Computed values

K2O6BrCl (R3m), substitutional I on the Cl site (ICl), sublattice concentration 1/4 by r²SCAN+rVV10 -> substitutional energy -1.26 eV
beta-GaSe by PBE+D3(BJ) -> cell length a 3.770 Å, lattice parameter c 15.94 Å, crystal density 5.034 g/cm3, ⟨dNN⟩ 2.460 Å, mean interlayer distance 7.970 Å; vs measured: a = 3.742, c = 15.919 Å (β, hexagonal), density = 5.03 g/cm³ (hexagonal)
CoNi3Si8 (Cmmm), neutral N interstitial, 24-atom cell, from the pure elements by WC (remark: doubtful: it includes the strain energy of another functional's geometry) -> E_f 1.61 eV
Nb2AsP (Imm2), substitutional Ge on the As site (GeAs), Ge doping level: 20% by AM05 (remark: doubtful) -> mean density of states in a window of roughly ±0.4 eV centred on EF 0.348 states/eV per atom
ZrC (R3m), (11-20)-oriented surface, 9.9 Å thick layer by LDA -> E_vac − EF 2.51 eV; vs measured: ZrC (Fm-3m): work function = 3.8 eV
SiO2, (0001)-cut slab, roughly 7 Å in thickness, outermost O sites occupied by Se by PBE -> ⟨dNN⟩ 1.702 Å, separation of the outermost nuclei along the surface normal 8.508 Å, dNN between a substituted site and the rest of the film 2.080 Å
ZnMg2O3 (P-3m1), (10-10)-oriented surface, 10.4 Å thick layer by SCAN -> calculated bandgap 0.32 eV
AlScN2 (C2/m) by PBE -> shortest interatomic contact 2.051 Å
BiNaSeTe (R3m), (11-20)-oriented surface, 4.4 Å thick layer by HSE06 -> calculated minimum direct band gap 2.653 eV
NiFeB2 (Amm2), neutral Fe vacancy defect (VFe), 24-atom supercell, referenced to the pure elements by PBEsol -> E_f 1.86 eV
Heusler SnMnNi2 (Fm-3m), (110)-oriented surface, 6.3 Å thick layer by MACE-MPA-0 (machine-learned potential) -> surface energy 1.26 J/m2
Cd2SeTe (R3m), substitutional P on the Se site (PSe), sublattice concentration 1/7 by mBJ -> calculated largest gap near EF 1.498 eV, calculated highest occupied to lowest unoccupied eigenvalue gap 0.000 eV
AlPtCo2 (Pmmm), (110)-oriented surface, 8.5 Å thick layer by PBE (remark: doubtful: it includes the strain energy of another functional's geometry) -> surface energy 1.63 J/m2
NiFeB (Ima2), (010)-oriented surface, 7.5 Å thick layer by PBEsol -> magnetization M 0.81 Bohr magnetons per atom
In2PAs (I-42d) by PBE -> ΔEf -0.24 eV per atom
GaLuO3 (R3c), (11-20)-oriented surface, 5.4 Å thick layer by r²SCAN+D3(BJ) (remark: doubtful: it includes the strain energy of another functional's geometry) -> surface energy 1.49 J/m2